Mg2Au3Ag2Hg2 [Cm] by r2SCAN-L (remark: doubtful: it includes the strain energy of another functional's geometry) → enthalpy of mixing ΔH$_{mix}$ from the C2/m end members Mg$_2$Au$_3$Ag$_4$ and Mg$_2$Au$_3$Hg$_4$ -9.124 meV per atom